First-principles data

- one argon atom introduced into the amorphous Ta36Si14N50 structure, in one cell, at the most stable site, with nearby atoms N 2.69, Ta 2.72, Ta 2.75, N 2.78, N 2.88, N 2.88, Ta 3.11, Ta 3.38 Å away: DFT (r2SCAN) (remark: a most stable site has a host atom moved to another place, and a lower one may have been missed; a learned potential made the glass) Ar vib. freq. (lowest of 3, fixed host) 129 cm⁻¹, partial-Hessian vibrational frequency (only the Ar atom displaced, middle of three modes) 189 cm⁻¹, Ar vib. freq. (highest of 3, fixed host) 258 cm⁻¹